First-principles data

OH-terminated α-cristobalite SiO2(101) with 4.9 single Si-OH groups per nm², band of the symmetric C-H stretch of CH3 bonded to In (2 modes per cell) at the reacting site after the step O-H* + InMe3 → O-InMe2* + CH4, in-plane cell area of 1.6 nm² / PBEsol (remark: the product may have lower forms) / mean bond distance of the stretching bonds 1.100 angstrom